## B1 Ni1 (No. 63), (001) face, 4.5 Å film
DFT-PBEsol results
density of states within about 0.2 eV of the Fermi energy: 0.286 states/eV per atom

## Cl5 K4 Na1 (No. 166), Te substituting for Cl (site 2 of 3), 1 in 15
DFT-PBE results
lattice parameter a: 4.423 Å
lattice constant c: 55.35 Å
average distance from the dopant site to its 6 nearest neighbors: 3.417 Å
ΔV/V (per-atom volumes): 3.162 %